First-principles data

carbon (C) (space group #227), Br_C defect, charge state +1 by GGA-PBEsol (remark: from a small supercell, whose images affect the defect strongly; the force constants are rough) -> on-site force constant of Br (softest direction) 25.2 eV/Å², on-site force constant of Br (intermediate direction) 35.5 eV/Å², on-site force constant of Br (stiffest direction) 35.5 eV/Å²